Formula & Space group & Case & Functional & Remark & Result \\
\hline
sapphire (Al$_2$O$_3$) & - & As$_{Al}$, 1×10²⁰ cm⁻³ of defects in the +2 charge state, neglecting phonon-carrier scattering & PBEsol (partly with r2SCAN force constants) + T-matrix and Boltzmann transport & the same calculation in r2SCAN missed its lab check on dopants that give free carriers; the defect's scattering is probably a little low & average inverse phonon lifetime due to defects at 2 THz 0.40 ns⁻¹; average inverse phonon lifetime due to defects at 3 THz 2.6 ns⁻¹; average inverse phonon lifetime due to defects at 4 THz 13 ns⁻¹; average inverse phonon lifetime due to defects at 6 THz 150 ns⁻¹; average inverse phonon lifetime due to defects at 8 THz 110 ns⁻¹; average inverse phonon lifetime due to defects at 12 THz 130 ns⁻¹ \\
zincblende BN & - & Al$_{i}$, 1×10²⁰ cm⁻³ of defects in the +3 charge state, neglecting phonon-carrier scattering & PBEsol (partly with r2SCAN force constants) + T-matrix and Boltzmann transport & the same calculation in r2SCAN missed its lab check on dopants that give free carriers; the defect's scattering is probably a little low & average inverse phonon lifetime due to defects at 3 THz 0.58 ns⁻¹; average inverse phonon lifetime due to defects at 4 THz 2.0 ns⁻¹; average inverse phonon lifetime due to defects at 6 THz 13 ns⁻¹; average inverse phonon lifetime due to defects at 8 THz 79 ns⁻¹; average inverse phonon lifetime due to defects at 12 THz 310 ns⁻¹; average inverse phonon lifetime due to defects at 16 THz 300 ns⁻¹ \\
wurtzite AlN & P63mc & Mo on Al's site, charge +3, no free-carrier scattering, 1e20 defects/cm³ & HSE06 (partly with r2SCAN force constants) + T-matrix and Boltzmann transport & the same calculation in r2SCAN missed its lab check on dopants that give free carriers; the defect's scattering is probably a little low; from a small supercell, whose images affect the defect strongly & average inverse phonon lifetime due to defects at 2 THz 1.5 ns⁻¹; average inverse phonon lifetime due to defects at 3 THz 11 ns⁻¹; average inverse phonon lifetime due to defects at 4 THz 76 ns⁻¹; average inverse phonon lifetime due to defects at 6 THz 200 ns⁻¹; average inverse phonon lifetime due to defects at 8 THz 160 ns⁻¹; average inverse phonon lifetime due to defects at 12 THz 200 ns⁻¹ \\
4H-SiC & P63mc & Te on C's site, 4H polytype, quasi-cubic (k) C site, neutral, 1e20 defects/cm³ & r2SCAN + T-matrix and Boltzmann transport & this method missed its lab check & average inverse phonon lifetime due to defects at 2 THz 2.2 ns⁻¹; average inverse phonon lifetime due to defects at 3 THz 33 ns⁻¹; average inverse phonon lifetime due to defects at 4 THz 740 ns⁻¹; average inverse phonon lifetime due to defects at 6 THz 89 ns⁻¹; average inverse phonon lifetime due to defects at 8 THz 110 ns⁻¹; average inverse phonon lifetime due to defects at 12 THz 140 ns⁻¹ \\
α-Ga$_2$O$_3$ & - & As$_{Ga}$, 1×10²⁰ cm⁻³ of defects in the +2 charge state, neglecting phonon-carrier scattering & PBEsol (partly with r2SCAN force constants) + T-matrix and Boltzmann transport & the same calculation in r2SCAN missed its lab check on dopants that give free carriers; the defect's scattering is probably a little low & average inverse phonon lifetime due to defects at 1.5 THz 0.51 ns⁻¹; average inverse phonon lifetime due to defects at 2 THz 2.1 ns⁻¹; average inverse phonon lifetime due to defects at 3 THz 25 ns⁻¹; average inverse phonon lifetime due to defects at 4 THz 55 ns⁻¹; average inverse phonon lifetime due to defects at 6 THz 53 ns⁻¹; average inverse phonon lifetime due to defects at 8 THz 88 ns⁻¹ \\
AlAs & - & Fe$_{Al}$, charge state -1, 4 unpaired electrons, free-carrier scattering neglected, defect concentration 1 × 10²⁰ cm⁻³ & r2SCAN + T-matrix and Boltzmann transport & this method missed its lab check on dopants that give free carriers; the defect's scattering is probably a little low; leaves out scattering by the defect's spin or reorientation & average inverse phonon lifetime due to defects at 0.5 THz 0.013 ns⁻¹; average inverse phonon lifetime due to defects at 1 THz 0.25 ns⁻¹; average inverse phonon lifetime due to defects at 1.5 THz 1.9 ns⁻¹; average inverse phonon lifetime due to defects at 2 THz 24 ns⁻¹; average inverse phonon lifetime due to defects at 3 THz 61 ns⁻¹; average inverse phonon lifetime due to defects at 4 THz 44 ns⁻¹ \\
ZnO & - & Li$_{Zn}$, 1×10²⁰ cm⁻³ of defects in the -1 charge state, neglecting phonon-carrier scattering & PBEsol (partly with r2SCAN force constants) + T-matrix and Boltzmann transport & the same calculation in r2SCAN missed its lab check on dopants that give free carriers; the defect's scattering is probably a little low; the longest shear waves are probably too slow & average inverse phonon lifetime due to defects at 0.5 THz 0.016 ns⁻¹; average inverse phonon lifetime due to defects at 1 THz 0.25 ns⁻¹ \\
rutile SnO$_2$ & P4$_2$/mnm & N$_{O}$, 1×10²⁰ cm⁻³ of defects in the -1 charge state, neglecting phonon-carrier scattering & PBEsol (partly with r2SCAN force constants) + T-matrix and Boltzmann transport & the same calculation in r2SCAN missed its lab check on dopants that give free carriers; the defect's scattering is probably a little low & average inverse phonon lifetime due to defects at 1.5 THz 0.084 ns⁻¹; average inverse phonon lifetime due to defects at 2 THz 0.35 ns⁻¹; average inverse phonon lifetime due to defects at 3 THz 21 ns⁻¹; average inverse phonon lifetime due to defects at 4 THz 23 ns⁻¹; average inverse phonon lifetime due to defects at 6 THz 34 ns⁻¹; average inverse phonon lifetime due to defects at 8 THz 16 ns⁻¹ \\